Crystal  Case  Theory  Remark  log₁₀ of the forward rate constant k_f (s⁻¹) at 200 °C  log₁₀ of the forward rate constant k_f (s⁻¹) at 300 °C  log₁₀ of the forward rate constant k_f (s⁻¹) at 400 °C  log10 of the unblocked reaction probability per gas-surface encounter at 300 °C (no blocking by the layer)
reaction Ru(cymene)(chd)* → Ru(cymene)* + chd* on Ru(0001) precovered with 0.6 cymene per nm²  1.59 nm² cell, chd: 1,3-cyclohexadiene, cymene: p-cymene  harmonic transition-state theory on r2SCAN+rVV10//rev-vdW-DF2  the same calculation in rev-vdW-DF2 missed its lab check on clean surfaces' barriers; DFT didn't follow the whole path; the saddle is mainly another motion than the bond's breaking; may be too fast, as any rise to the separated fragments isn't counted  -27.5  -20.3  -15.1  -21.3